DFT-PBE predicts that a neutral vacant Se site in rock salt PbSe (Fm3̄m) (32-atom host supercell) has a mean outward NN displacement Δr around the defect of 0.025 Å and a largest displacement of a host atom of 0.025 Å.
DFT-PBEsol predicts that a two-dimensional crystal of Cu₂OS has a work function φ of 5.18 eV.
WC predicts that Hg at the In position (site 2 of 3) in AlIn₃N₆Sc₂ (P3m1) (16.7% Hg-doped) has a calculated maximum gap around the Fermi energy of 0.585 eV and a calculated E_gap (HOMO-LUMO) of 0.000 eV.
DFT-PBEsol gives Ag at the Pt position in GeNiPtSi (Pmn2₁) (on 1 of 8 sublattice sites) a unit-cell parameter a of 3.501 Å, a unit-cell parameter b of 5.532 Å, a c of 5.850 Å, a ⟨d⟩ from the doped site to its 10 NNs of 2.656 Å and a relative change in volume per atom of 0.623 %.
DFT-PBEsol predicts that Cl₃FH₂In₂ (Fmmm) has a highest zone-center phonon frequency of the computed cell of 1563 1/cm.
Experimentally, undoped AlCuSe2 (chalcopyrite, I-42d) has a band gap of 2.67 eV (298 K). r2SCAN0 predicts that a neutral vacant Se site in chalcopyrite AlCuSe₂ (32-atom host supercell) has a calculated maximum gap around the Fermi energy of 3.261 eV and a calculated E_gap (HOMO-LUMO) of 3.261 eV.
DFT-PBEsol predicts that the (111) surface of L12 MnNi₃ (6.1-Å-thick slab) has an average nearest-neighbor distance of 2.452 Å, a vertical distance between the film's topmost and bottommost nuclei of 4.156 Å and a min. internuclear distance of 2.447 Å.
DFT (LDA) predicts that the (112̄0) surface of AgAl₃ (P6̄m2) (4.3-Å-thick slab) has a work function φ of 4.32 eV.
PBE+D3 predicts that neutral antisite P on the Al sublattice (next to 1 As and 3 P) in Al₃As₂P (P3m1) (24-atom supercell under +1.2% (0001) biaxial strain ({111} of the parent cubic lattice), pure-element chemical potentials) (remark: doubtful: it includes the strain energy of another functional's geometry) has an E_form of 2.63 eV.
PBE+D3(BJ) gives a two-dimensional crystal of InTe (R3m) (1L) a formation energy from the elements of -0.19 eV per atom.
revPBE gives the (010) surface of BiSb₃SeTe₅ (Cm) (4.3-Å-thick slab) an E_vac − E_CBM of 3.43 eV.
Experimentally, bulk SeSn (orthorhombic distorted rock salt) has a band gap of 0.9 eV (300 K, indirect). MS2 gives the (001) surface of rock salt SeSn (11.9-Å-thick slab) a calculated bandgap of 0.44 eV.